First-principles data

compound  space group  case  method  remark  result
clean RuAl(110) surface  -  surface Ru atom (bonded to 6 Al and 4 Ru, and to Cl and Mo of the adsorbate; 0.2 Å above the adsorbate-free surface's top heavy atom) beside reacted MoOCl4 (split into Cl3MoO (on Al and Ru) and Cl (on Al and Ru)), adsorbed at a surface density of 1.00 × 10¹⁴ per cm²  PBEsol ΔSCF on r2SCAN+rVV10 geometries  its lab check passed, but had no case like this; its calibration, in a metal, may not carry over; other products may be lower  BE(Ru 3d5/2) relative to the Fermi edge with single-line experimental calibration 278.92 eV
OH-covered amorphous HfO2 (6.7 nm⁻²) at a HCl coverage of 1.7 nm⁻²  -  removal of one surface atom as H2O(g), 1.20 nm² surface cell  rev-vdW-DF2//r2SCAN+rVV10  not checked against measurements; an upper bound; one patch of a glass that a learned potential made  removal energy at the easiest site found, with any ligands taken from the surface 1.06 eV
As substituting for Si at the (101) twin boundary in C54 TiSi2  -  substituting for Si 2.0 Å from the boundary plane, one solute atom per 0.80 nm², with a the shortest axis and c the longest  r²SCAN  not checked against measurements  E_seg relative to a substitutional site in bulk TiSi2 (negative if bound) 0.26 eV
the aqueous cleavage of the Sn-O bond of Sn(OH)3-OSn(OH)3 (a cluster model of SnO2) by water  -  1 further explicit water, in pure water, hydrolysis  ωB97M-V/SMD//B3LYP-D4  this method missed its lab check; includes the metal's uptake of water; the metal may hold too few waters; forms with a further bridge, which can be much lower, were left out  free energy of the pre-reaction complex with respect to the isolated reactants at 25 °C -34.3 kJ mol⁻¹; free energy barrier to Sn–O bond breaking measured from the isolated reactants at 25 °C -2.4 kJ mol⁻¹; Gibbs free energy change from the separated reactants to the product complex at 25 °C -3.1 kJ mol⁻¹
4H-SiC  P63mc  pair made of fluorine substituting for carbon and a carbon monovacancy, 4H polytype, charge +2, spin 1/2, on the quasi-cubic site of C and the quasi-cubic site of C, about C1 symmetry, nucleus: Si with 4 C at 1.88 to 1.89 Å, 6.26 Å from the atom with the most spin  DD-PBE0 on HSE06 geometries  -  ∫(ρ↑ − ρ↓) dV over the atom's Voronoi cell 0.014 electrons
amorphous Ga2O3  -  Ga atom (bonded to 5 O; 3.86 Å from the defect) at an O vacancy (charge 0; the missing O was bonded to 3 Ga; nearest metals Ga at 1.6 Å, Ga at 1.6 Å, Ga at 1.9 Å, Ga at 3.4 Å and Ga at 3.5 Å)  r²SCAN  not checked against measurements; a learned potential made the glass; with the core hole its sign may differ  Ga 1s binding energy shift in the initial-state approximation, relative to the Ga mean in the pristine film 0.55 eV; ΔE_B(Ga 1s, initial state) with respect to the same site in the defect-free cell 0.34 eV
In(EtCp) adsorbed on α-cristobalite SiO2(101) with 4.9 single silanols per nm²  -  coverage 0.61 per nm², intact  rev-vdW-DF2//r2SCAN+rVV10  the same calculation in r2SCAN+rVV10 missed its lab check  adsorbate binding energy E_b (more negative = stronger binding) -0.68 eV
gaseous SiMe3(OCH2CF3)⁺  -  doublet, cation of: trimethyl(2,2,2-trifluoroethoxy)silane  ωB97X-D3(BJ)  -  Hirshfeld partial charge on silicon 0.55 e; least positive Hirshfeld (stockholder) charge on one coordinated methyl group 0.05 e; most positive Hirshfeld charge of an individual coordinated methyl group 0.30 e; Hirshfeld charge on the 2,2,2-trifluoroethoxo ligand 0.02 e; Hirshfeld spin population on the Si atom 0.15; minimum stockholder (Hirshfeld) spin population summed over the atoms of one methyl ligand 0.04
gas-phase reaction Hf(CH3O)3Cp + cyclo[NHSiH2NHSiH2] → Hf(NHSiH2NHSiH2(cyclo[CHCHCHCHCH]))(CH3O)3  -  second reactant: a molecular model of a silazane ring of two Si; surface modeled: silicon nitride  transition-state theory with Eckart tunneling on ωB97M-V//ωB97X-D3(BJ)  not checked against measurements; another of the model's groups binds in the highest saddle, which may lie too low; a structure keeps a stray imaginary mode  log10 k_HPL at 100 °C (k in cm³/molecule/s) -25.7; log10 k_HPL at 200 °C (k in cm³/molecule/s) -23.7; log10 k_HPL at 300 °C (k in cm³/molecule/s) -22.4; log10 k_HPL at 400 °C (k in cm³/molecule/s) -21.4
reaction [Ni(H2O)6]²⁺ + NCS⁻ ⇌ [Ni(NCS)(H2O)5]⁺ + H2O in aqueous solution  -  ligand, in any protonation state: thiocyanate  ωB97M-V/SMD//B3LYP-D4 with 12 explicit outer waters  this method missed its lab check; the method's mean absolute error on like measurements is 1.8 log units  log10 of the stability constant at 25 °C 4.0; ΔG° of reaction at 25 °C -22.9 kJ mol⁻¹
(Sc, F) co-substituted perovskite SrTiO3 (1 Sc on Ti sites and 1 F on O sites per 8 formula units)  -  minimum-energy arrangement among those tried, cell and ions relaxed to zero stress, Cm, pseudocubic directions a ≤ b ≤ c, single-domain state, fixed cell, 0 K  GGA-PBEsol  the same calculation in r2SCAN+rVV10 missed its lab check; a very soft mode makes the permittivity uncertain along one axis; the cell is polar, so this may be a frozen ferroelectric's response; omits the quantum motion that keeps real SrTiO3 non-polar  lowest principal static dielectric constant 71.2; middle eigenvalue of ε_static 188; maximum static dielectric eigenvalue ε_max 530
the reaction SiFN(CH3)2* → SiN(CH3)2* + F* on Ni/Si-terminated NiSi(111)  -  -  harmonic transition-state theory on r2SCAN+rVV10//rev-vdW-DF2  the same calculation in rev-vdW-DF2 missed its lab check on barriers; the surface itself rearranges  decadic logarithm of the forward rate coefficient in s⁻¹ at 200 °C 2.6; decadic logarithm of the forward rate coefficient in s⁻¹ at 300 °C 4.5; decadic logarithm of the forward rate coefficient in s⁻¹ at 400 °C 5.9
MFM capacitor at V = 0 (film: Pca21 Hf0.5Zr0.5O2 (001), both electrodes: Mo (110))  -  8 cation planes thick, ordered alloy, bcc Mo strained to fit the film, abrupt single-domain model, polarization counted from cubic fluorite, with Ta in place of all the outermost cations and 1/2 O added for each outermost cation at its top interface, polarized toward the top interface, planes counted from the interface that the polarization points away from  r2SCAN+rVV10  not checked against measurements  local cation–anion polar displacement normal to the interface at cation plane 2 0.26 Å; local cation–anion polar displacement normal to the interface at cation plane 3 0.28 Å; local cation–anion polar displacement normal to the interface at cation plane 4 0.28 Å; local cation–anion polar displacement normal to the interface at cation plane 5 0.28 Å; local cation–anion polar displacement normal to the interface at cation plane 6 0.29 Å; local cation–anion polar displacement normal to the interface at cation plane 7 0.29 Å
α-Si3N4  -  platinum substituting for silicon, Wyckoff position 6c, coordinated by 4 N at an average distance of 1.74 Å  G₀W₀@r2SCAN + r2SCAN relaxation energies  spin-orbit coupling matters here, and is left out; less sure for a partly filled d or f shell; the host's gap may be too narrow; not converged with the cell's size; not checked against measurements  E(2+/+) - E_VBM 0.60 eV; E(+/0) - E_VBM 1.69 eV; E(0/-) - E_VBM 2.79 eV; E(-/2-) - E_VBM 3.97 eV
H-covered Si(001)-2×1  -  reaction PH3(g) + H* → PH2* + H2(g) (exchange with a surface group; the two bonds swap partners) at a surface Ge atom next to Si, 2.36 nm² cell  rev-vdW-DF2//r2SCAN+rVV10  not checked against measurements  E_a from the adsorbed state 1.96 eV; E_TS − E(separated reactants) 1.76 eV; activation energy of the reverse reaction starting from the adsorbed products 2.15 eV; overall barrier height, largest energy difference between any state and a later, higher one, counting desorption 1.96 eV
(Al,Ti):Hf0.5Zr0.5O2, tetragonal P42/nmc, 12.5% Al plus 6.25% Ti cation-site substitution with compensating vacancies on 3.12% of O sites  -  zero stress, one Hf13Zr13Al4Ti2O62 special quasirandom structure (SQS)  r2SCAN+rVV10  not checked against measurements; the tetragonal cell is distorted, and is tetragonal only on average  polycrystalline bulk modulus in the Hill approximation 87 GPa; VRH shear modulus 32 GPa